Calculated properties

We ran PBEsol ΔSCF on HSE06 geometries on an N atom (bonded to 3 Si at 1.76 to 1.78 Å; 1.8 Å from the defect's centre; 0.9 Å into the 4H-SiC from the interface) at a Si dangling bond (backed by two C and one N) (charge 0; spin moment 1 μB; 0.7 Å into the 4H-SiC from the interface) in a stack of 4H-SiC(11-20) surface covered with nitrided SiO2 (remark: atoms' shifts narrowly missed their lab check; one small model of the interface; the mean of any spin-split line) and found that its N 1s core-electron binding energy (CEBE) from the 4H-SiC VBM, with one-line calibration to experiment is 396.66 eV.

When the reaction O-H* + HfCl4 → O-HfCl3* + HCl at a full inhibitor layer of aniline (bound by aniline + OH* → C6H6N* + H2O; 4.2 per nm²) on Cu2O(100) with 5.6 bridging OH per 100 Å² (model for the native oxide on copper) (1.43 nm² periodic slab, gas held at 10 Pa) is calculated with transition-state theory on optB88-vdW//r²SCAN+rVV10 (remark: not checked against measurements; with estimated vibrations), the log10(k/s⁻¹) from the adsorbed state at 250 °C is -5.3.